Calculated properties

ScFePt2 (space group I4/mmm) by r2SCAN => atomic volume 15.5 A^3/atom
Hg3CrO5 (space group P3) by r2SCAN => atomic volume 17.2 A^3/atom
LiMgOF (space group P-6m2) by r2SCAN => atomic volume 10.4 A^3/atom
Ti10Ge7 (space group P-31m) by r2SCAN => atomic volume 15.9 A^3/atom